optB86b-vdW on r2SCAN geometries predicts that dissolved Au in hafnium (space group #194) (remark: the same calculation in r2SCAN missed its lab check on differences between solutes) has an equilibrium activation energy for diffusion by the vacancy mechanism, relative to its most stable site of 2.99 eV.